First-principles data

Within r²SCAN, the (10-10) surface plane of wurtzite cadmium sulfide [P63mc] (7.3 Å thick) (remark: doubtful: it includes the strain energy of another functional's geometry) is found to have a surface energy of 0.40 J/m2.
Within GGA-PBEsol, AuIn4 [Ccce] (remark: doubtful: it includes the strain energy of another functional's geometry) is found to have a formation energy of -0.10 eV/atom.
C14 zirconium dialuminide was studied in r²SCAN, where its density of states within about 0.4 eV of the Fermi level equals 0.340 states/eV per atom.
The (010) surface of SnGe5 [Imm2] (18.5 Å film, hydrogen-capped) was studied in PBE+D3(BJ), where its ionization energy equals 4.13 eV.
A 2D form of InGaSe2 was studied in GGA-PBEsol, where its lattice constant a equals 3.863 Å, its lattice constant b equals 6.687 Å, its mean distance to the nearest neighbour equals 2.554 Å, its height between the outermost atoms equals 5.094 Å and its mean distance from Se to its 3 nearest neighbours equals 2.556 Å.
Ni4FePt3 [I4/mmm] was studied in GGA-PBEsol, where its density of states within about 0.4 eV of the Fermi level equals 1.162 states/eV per atom, its spin polarisation near the Fermi level equals -43.72 %, its largest spin moment on one atom equals 3.099 μB and its energy of mixing from NiFe and NiPt in the P4/mmm structure equals -28.18 meV/atom.
Within r²SCAN, a P substitutional on Se (P_{Se}) in trigonal Sn2CdSeTe2 [P3m1] (1 of 4 replaced) (remark: doubtful) is found to have a density of states within about 0.4 eV of the Fermi level of 0.224 states/eV per atom.
Within HSEsol, the (11-20) surface plane of rhombohedral Zn2SSe [R3m] (5.8 Å thick) is found to have an electron affinity of 3.47 eV.
Within HSE, tetragonal Rb2CdCl4 (rubidium tetrachlorocadmate) [I4/mmm] is found to have a calculated band gap of 4.64 eV.
Within r²SCAN, a sheet of MoSSe (remark: doubtful) is found to have an ionization energy of 6.19 eV.
Within GGA-PBE, the (001) surface plane of monoclinic GeSi2 [C2/m] (H-passivated thin film, t = 3.8 Å) is found to have an ionization energy of 4.98 eV.
orthorhombic Rb2KAsCl3F3 [Fmm2] was studied in PBEsol+D3(BJ), where its volume equals 23.2 Å³/atom.
Within RPBE, the (100) surface plane of orthorhombic Al5P3As2 [Imm2] (7.9 Å thick) (remark: doubtful: it includes the strain energy of another functional's geometry) is found to have a surface energy of 0.70 J/m2.
Within GGA-PBEsol, a 2D form of TiSSe is found to have a work function of 5.45 eV.
A sheet of Bi4S3Te3 [C2/m] (1 layer) was studied in PBE+D3(BJ), where its electron affinity equals 4.97 eV.
The (111) surface plane of cubic SrH2 (strontium hydride) [Fm-3m] (13.5 Å thick) was studied in GGA-PBEsol (remark: doubtful: it includes the strain energy of another functional's geometry), where its surface energy equals 0.35 J/m2.
monoclinic ZnSiO3 (zinc metasilicate) [C2/m] was studied in GGA-PBE (remark: doubtful), where its hole mass (harmonic mean over directions) equals 1.547 m_e.
Within PBE+D3, the (110) surface plane of AlAs (aluminum arsenide) (10.0 Å thick) is found to have a calculated band gap of 0.75 eV. In the lab, bulk AlAs (F-43m) shows a band gap of 2.17 eV (298 K).
The (10-10) surface plane of hexagonal MgCd2Se3 [P63mc] (7.5 Å thick) was studied in revPBE, where its ionization energy equals 5.79 eV.
Within GGA-PBE, a neutral Co-site vacancy (V_{Co}) (next to 6 Co, 3 Ge and 4 Si) in monoclinic Co2GeSi [P21] (32-atom supercell, elemental reference states) (remark: doubtful: it includes the strain energy of another functional's geometry) is found to have a formation energy of 0.91 eV.
The (10-10) surface plane of Fe2P-type Pt2Ge [P-62m] (17.8 Å thick) was studied in r²SCAN, where its density of states within about 0.2 eV of the Fermi level equals 0.258 states/eV per atom.
The (100) surface plane of monoclinic zirconia (10.1 Å thick) was studied in GGA-PBEsol, where its electron affinity equals 3.81 eV. In the lab, ZrO2 (phase not stated) shows an electron affinity of 2.4 eV.
Within GGA-PBE, the (10-10) surface plane of rhombohedral MgAl [R-3m] (8.8 Å thick) is found to have a surface energy of 0.72 J/m2.
GeBiSbSe4 [R3m] was studied in LDA, where its volume equals 25.0 Å³/atom.